Computed values

At the HISS level, a V_O–H complex near the a-Al₂O₃/1L-MoS₂ interface (1.5 Å into the amorphous Al2O3 from interface 1) (remark: one site in one model; includes a wider rearrangement of the stack; a lower structure may be missing; the passivant doesn't stay bonded at the defect; an unsure charge correction; its depth differs with its charge; not checked against measurements) shows a reaction energy for passivation exchanging atoms with gas-phase H₂, Fermi level at mid-gap of monolayer MoS₂, exothermic negative of -1.02 eV. According to r2SCAN meta-GGA, silicon-site iridium (IrSi) in 3C-silicon carbide (F4̄3m) (net spin 0 μB at charge +1 and 1 μB at charge 0) (remark: such values missed their lab check) has a PL FWHM (0 K, hole capture, initial charge 0) of 0.34 eV.